Calculated properties

crystal; space group; system; functional; remark; result
monoclinic AlCu; C2/m, no. 12; copper vacancy (V_{Cu}), beta = 125°; r²SCAN; this method missed its lab check on diffusion in compounds; effective energy of formation of the defect at 300 °C, stoichiometric crystal 0.41 eV
the gas-phase reaction PbCl4 → PbCl3 + Cl; -; -; a collision-limit estimate on r2SCAN-D4//PBE0-D3(BJ); not checked against measurements; "log10 of the upper-bound first-order rate constant (s⁻¹) in the high-pressure limit at 200 °C -8.6; log10 of the upper-bound first-order rate constant (s⁻¹) in the high-pressure limit at 300 °C -4.0; log10 of the upper-bound first-order rate constant (s⁻¹) in the high-pressure limit at 400 °C -0.8"
pristine TiN(100) against an amorphous SiO2 surface carrying 4.1 OH groups per nm²; -; "initial uptake of tricarbonyl(trimethylenemethane)ruthenium after the inhibitor butanethiol (100 Pa; a full layer wherever it stays), p_precursor = 10 Pa"; transition-state theory on rev-vdW-DF2//r2SCAN+rVV10 (no better than guessing on published processes); "this method missed its lab check on sticking probabilities; first steps on ideal surfaces, not a film's selectivity; one patch of a glass that a learned potential made; the limits are for a further step that takes 1 s or no time; the reference surface relaxed to a lower form; the slab has a lower form; this approach missed its lab check on selectivity; uptake on TiN(100) may be too low"; "lower limit of lg(r_TiN(100)/r_SiO2) at 250 °C -47.6; lower limit of lg(r_TiN(100)/r_SiO2) at 350 °C -40.1; upper limit of lg(R_TiN(100)/R_SiO2) at T = 250 °C -45.2; upper limit of lg(R_TiN(100)/R_SiO2) at T = 350 °C -36.0"
fluorine-on-oxygen substitutional defect in amorphous indium-gallium-zinc oxide (In:Ga:Zn molar ratio of 2:1:3); -; averaged over sites; HSE06 (relaxed in HSE06); "a learned potential made the glass; not checked against measurements"; energy of reaction of ½F2 with the oxygen vacancy of charge 0 to give a filled site of charge +1 (Fermi level at the bottom of the conduction band, negative if energetically favourable) -4.38 eV
amorphous phase of In-Ga-Zn-O with 4:2:3 cation stoichiometry; -; "O atom (bonded to 1 In, 1 Ga and 2 Zn; 3.21 Å from the defect) at an O vacancy holding one H (charge -1; as H on metal; the missing O was bonded to 2 In and 2 Ga; nearest metals In at 1.5 Å, Zn at 1.7 Å, In at 2.3 Å, Ga at 2.8 Å and Ga at 3.7 Å)"; r²SCAN; "not checked against measurements; a learned potential made the glass; metals trap two of the electrons, and in HSE06 such forms are almost never as stable as charge +1; without the cell's charged background, about 0.2 eV higher per unit of positive charge; with the core hole its sign may differ"; "O 1s binding energy shift without final-state effects, relative to the O average in the defect-free film 0.64 eV; initial-state oxygen 1s core-electron binding energy minus that of the same atom without the defect 0.18 eV"
HF/wz-ZnO(10-10) adsorption system (4.5 molecules nm⁻², initially bare surface); -; 1.34 nm² surface cell; r2SCAN+rVV10; "a rebuilt layer, which a real surface needn't reach; from a provisional projection"; "⟨ICOHP⟩ of H–O bonds, added H bound to 1 O -9.01 eV; ⟨ICOBI⟩(H–O), added H, CN_O = 1 0.71"
rock-salt NZr; -; arsenic–vacancy complex (As_{N}–V_{N}), at the energy minimum of the migration path; PBEsol; "a rival form or path lies close; not checked against measurements"; relaxation volume ΔV_rel 14.6 Å3
V5Si3; I4/mcm; r2SCAN structure; PBEsol; -; "ballistic conductance per unit area across the (001) plane 0.277 ×10¹⁵ S/m²; ballistic conductance per unit area across the (100) plane 0.304 ×10¹⁵ S/m²; ballistic conductance per unit area across the (110) plane 0.317 ×10¹⁵ S/m²; ballistic conductance per unit area across the (101) plane 0.297 ×10¹⁵ S/m²; ballistic conductance per unit area across the (111) plane 0.304 ×10¹⁵ S/m²"
diffusion of the interstitial H along the Σ3 (111)[1-10] symmetric tilt grain boundary in CsCl-type NiAl; -; -; RPBE; not checked against measurements; defect formation energy at the boundary minus that of the same defect in bulk NiAl -0.60 eV
single In atom on free-standing ML 1H-MoTe2 with one empty Te column; -; -; rev-vdW-DF2 on r2SCAN+rVV10 geometries; "not checked against measurements; the top is a crossing of two electronic states; assumes that the spin changes freely; leaving the opening costs more"; "penetration barrier through the sheet from the landing site 1.33 eV; trans-sheet penetration energy barrier measured from the deepest adsorption or binding site 1.13 eV"
decomposition of surface-bound Ta(C2H4)Cl4 to surface-bound TaCl4 and C2H4 on aluminum-terminated Al3Ta(110); -; -; harmonic transition-state theory on rev-vdW-DF2; "this method missed its lab check on barriers; the program warned about an electronic state"; log10(k_rev/s⁻¹) at 300 °C, per site at unit coverages 2.5
hydrogenated amorphous silicon carbide (SiC:H) with 42% H (modelled as Si40C44H60); -; reaction Si-H + NH3 → Si-NH2 + H2 of one molecule with one Si-H bond, at one 1.48 Å bond picked as typical, with the attacked Si bonded to 1 H, 1 C and 2 Si, and the leaving H to 1 Si; rev-vdW-DF2 on r2SCAN+rVV10 geometries; "the same calculation in r2SCAN+rVV10 missed its lab check on reaction energies; the glass is a bond-switching model"; reaction energy ΔE (from the isolated molecule and bare glass, byproduct released as gas, negative if favorable) 0.32 eV
layered hexagonal (held flat) Al0.75Sc0.25N with La on 2.08% of the cation sites; -; stress-free, one quasi-random Al35Sc12LaN48 cell; HSE06 on r2SCAN+rVV10 geometries; not checked against measurements; "valence band edge relative to the wurtzite VBM, with levels aligned at the anions 1.17 eV; conduction-band offset relative to the wurtzite phase, aligned at the anions -0.38 eV"
GaN; -; manganese substituting for gallium (Mn_{Ga}); r²SCAN; -; "shortest Mn–N bond length, q = +2 1.81 Å; distance of the Mn atom from the lattice site, charge +2 0.02 Å; shortest Mn–N bond length, q = +1 1.88 Å; distance of the Mn atom from the lattice site, charge +1 0.03 Å; shortest Mn–N bond length, q = 0 1.95 Å; distance of the Mn atom from the lattice site, charge 0 0.02 Å"
pristine Mo(110) compared with an amorphous Si3N4 surface carrying 4.3 NH2 and 4.3 NH groups per nm²; -; initial uptake of bis(acetylacetonato)dioxomolybdenum with no inhibitor, p_precursor = 10 Pa; transition-state theory on rev-vdW-DF2//r2SCAN+rVV10 (no better than guessing on published processes); "this method missed its lab check on sticking probabilities; first steps on ideal surfaces, not a film's selectivity; one patch of a glass that a learned potential made; the slab has a lower form; this approach missed its lab check on selectivity; uptake on Mo(110) may be too high; uptake on Si3N4 may be too low"; "log10(R_Mo(110)/R_Si3N4) for uptake at 150 °C 3.0; log10(R_Mo(110)/R_Si3N4) for uptake at 250 °C 3.8; log10(R_Mo(110)/R_Si3N4) for uptake at 350 °C 4.2"
clean (0001) face of Al2O3 in the alpha phase; -; C atom (bonded to H and 2 C, and to Al of the surface) of intact adsorbed ZrCp(NMe2)3, surface coverage 0.73 nm⁻²; PBEsol ΔSCF on r2SCAN+rVV10 geometries; "not checked against measurements; partly dissociated, with a bond stretched by over 18%; at best metastable, as a reacted form is lower"; core-level C 1s binding-energy shift (relative to C bonded to H, 2 C and Zr in gaseous ZrCp(NMe2)3) -0.45 eV